DFT results

Q: What does r2SCAN+rVV10 give for a (310) slab of trifluorosulfonium tetrafluoroborate ((SF3)(BF4)) (space group I222, orthorhombic)?
A: The surface energy is 0.06 J/m^2.

Q: What does AMSET (on r2SCAN's bands) give for Lu4In2O9 (space group P-3c1) (wavelength: 213, thickness: 1200, diameter: 40, bias: 3, gap: HSE06, bands: semilocal)?
A: The electron drift mobility in the photodiode is 164.4 cm²/(V s) and the photodiode hole mobility μh is 4.3 cm²/(V s).

Task: estimate the r2SCAN result for Pb3Bi2Te6 (space group R-3m).
Answer: electronic dielectric constant 24.19

Q: What does r2SCAN+rVV10 give for In2N2Na (space group R-3m, rhombohedral)?
A: The maximum local magnetic moment is 0.25 μ_B, the μ_0M_s is 0.00 T and the energy of the lowest non-ferromagnetic order relative to the ferromagnetic state is -7 meV per magnetic atom.

Task: estimate the r2SCAN+rVV10 result for AsGaGe4 (space group P3m1, trigonal).
Answer: modulus of rigidity (G) 52 GPa and Young's modulus (Y) 127 GPa

Task: estimate the r2SCAN result for PdGa3 (space group P42/mnm).
Answer: enthalpy of formation -0.18 eV atom⁻¹

Q: What does r2SCAN give for the Al3O6Pt7 (10-10) surface (space group P-3m1, trigonal)?
A: The surface energy is 1.56 J/m^2.

Q: What does r2SCAN give for B4C2HfTi3 (space group R3m, rhombohedral)?
A: The ρph(300 K) along the best-conducting direction (r2SCAN) is 6.65 micro-ohm cm, the resistivity anisotropy ρ_max/ρ_min (r2SCAN) is 1.06, the phonon-limited resistivity at 77 K from the Ziman formula (r2SCAN) is 0.27 micro-ohm cm, the phonon-limited temperature coefficient of resistivity α (r2SCAN, 300 K) is 0.548 % per K, the electron mean free time in the Drude model at 300 K is 46.3 fs and the plasma energy ħω_p (r2SCAN) is 3.90 eV.